cubic SrPd2 (111) deposited on orthorhombic Si2N2O (100); r²SCAN+rVV10; dipole potential step across the interface: -2.43 eV
tetragonal NbAs (001) deposited on trigonal CaZn2As2 (0001); r²SCAN+rVV10; dipole potential step across the interface: 0.50 eV
SnS/PdSe2 heterobilayer; r²SCAN+rVV10; interlayer dipole step: -0.235 eV
orthorhombic Pd3S (001) deposited on monoclinic ZrSe3 (001); r²SCAN+rVV10; dipole potential step across the interface: 0.30 eV
β-SiB3 (010) deposited on tetragonal Ba2CaWO6 (112); r²SCAN+rVV10; dipole potential step across the interface: 0.70 eV
Pm-3m SmRh(110) on Fm-3m SrO(100); r²SCAN+rVV10; dipole potential step across the interface: 2.19 eV
orthorhombic Cu3Sn (100) deposited on SiO2 (100) (I-42d); r²SCAN+rVV10; dipole potential step across the interface: -0.33 eV
Fd-3m HfMo2(110) on Pbca HfO2(010); r²SCAN+rVV10; dipole potential step across the interface: -0.22 eV
hexagonal AuSn (10-11) deposited on orthorhombic Ca2Ge (100); r²SCAN+rVV10; dipole potential step across the interface: 2.07 eV
I-43d Sc4C3(100) on I23 Bi12GeO20(100); r²SCAN+rVV10; dipole potential step across the interface: 0.34 eV
chalcopyrite-type ZnSnSb2 (100) deposited on cubic InSb (100), fit 2; r²SCAN+rVV10; potential energy step across the interfacial dipole layer: -0.11 eV
monoclinic Sr2Ru3O10 (110) deposited on orthorhombic Ba3P4 (100); r²SCAN+rVV10; dipole potential step across the interface: 2.42 eV
BiITe/WS2 heterobilayer; r²SCAN+rVV10; interlayer dipole step: -0.037 eV
R-3m CdCN2(01-12) on P42/mbc PdSe(110); r²SCAN+rVV10; dipole potential step across the interface: -0.38 eV
rhombohedral Pt2Te3 (0001) deposited on cubic Si (111); r²SCAN+rVV10; dipole potential step across the interface: -0.02 eV
PbFI/BiClTe heterobilayer; r²SCAN+rVV10; interlayer dipole step: -0.058 eV
ZnPS3/PbI2 heterobilayer; r²SCAN+rVV10; interlayer dipole step: 0.002 eV
monoclinic Cu6Sn5 (001) deposited on cubic pyrochlore Ca2Ta2O7 (110); r²SCAN+rVV10; dipole potential step across the interface: 0.91 eV
PdS2/SnSe2 heterobilayer; r²SCAN+rVV10; interlayer dipole step: -0.051 eV
SiO2 (001) (P41212) deposited on rhombohedral NaInS2 (10-14); r²SCAN+rVV10; dipole potential step across the interface: 2.04 eV
SnSe2/BiTeI heterobilayer; r²SCAN+rVV10; interlayer dipole step: 0.04 eV
rhombohedral NiS (10-11) deposited on rhombohedral MnTiO3 (01-12); r²SCAN+rVV10; dipole potential step across the interface: 1.05 eV
tetragonal TaP (001) deposited on cubic GeTe (100); r²SCAN+rVV10; dipole potential step across the interface: 0.20 eV
face-centered cubic Ag (111) deposited on SiO2 (101) (I-42d); r²SCAN+rVV10; dipole potential step across the interface: -1.14 eV
cubic MgAg (100) deposited on SiO2 (100) (I-42d); r²SCAN+rVV10; dipole potential step across the interface: -1.14 eV
orthorhombic Pd2B (110) deposited on rhombohedral CuRhO2 (10-14); r²SCAN+rVV10; dipole potential step across the interface: -1.53 eV
monoclinic TaSb2 (10-1) deposited on trigonal GeO2 (10-11); r²SCAN+rVV10; dipole potential step across the interface: -0.60 eV
orthorhombic CoGe2 (201) deposited on cubic Cu3NbS4 (110); r²SCAN+rVV10; dipole potential step across the interface: -1.26 eV
orthorhombic Zn2SnO4 (101) [spinel (111)] deposited on tetragonal MgSiAs2 (100); r²SCAN+rVV10; dipole potential step across the interface: -1.02 eV
I-42d ZnSnSb2(100) on F-43m CdTe(100), fit 2; r²SCAN+rVV10; potential energy step across the interfacial dipole layer: -0.11 eV
orthorhombic Ta3S2 (010) deposited on cubic Cu3NbS4 (110); r²SCAN+rVV10; dipole potential step across the interface: -1.74 eV
tetragonal TaP (001) deposited on rhombohedral Ga2O3 (01-12); r²SCAN+rVV10; dipole potential step across the interface: 0.38 eV